First-principles data

Q: What does r2SCAN+U+rVV10 give for Zr4VO8 [C2]?
A: The bulk modulus is 118 GPa.

Task: estimate the r²SCAN result for La₂IrSi₃ [P6/mmm].
Answer: bulk modulus 104 GPa

Q: What does r2SCAN+rVV10 give for NaCo₂Si₃ [Cmcm]?
A: The bulk modulus is 131 GPa.

Task: estimate the r2SCAN+U result for Ba₃Ti₃O₈ [P-1].
Answer: bulk modulus 135 GPa

Task: estimate the r²SCAN result for Pt₈Te [I4/mmm].
Answer: bulk modulus 236 GPa

In experiments on Ti2GeC (P63/mmc), the bulk modulus is 211 GPa (MAX phase).
Task: estimate the r2SCAN+rVV10 result for Ti2GeC MAX phase [P63/mmc].
Answer: bulk modulus 170 GPa

Q: What does r2SCAN+rVV10 give for BaPbOTe [Pnma]?
A: The bulk modulus is 35 GPa.

Task: estimate the r²SCAN result for Ho₃GaSe₂ [Immm].
Answer: bulk modulus 76 GPa

Q: What does r²SCAN give for Li3In2 [R-3m]?
A: The bulk modulus is 34 GPa.

Task: estimate the r2SCAN+rVV10 result for ordered Mg₀.₇₅Cd₀.₂₅Se [Pm-3m].
Answer: bulk modulus 70 GPa

Task: estimate the PBEsol result for DyCuPb [P6₃mc].
Answer: bulk modulus 81 GPa

Task: estimate the r²SCAN result for La₂AlGe₂ [Immm].
Answer: bulk modulus 70 GPa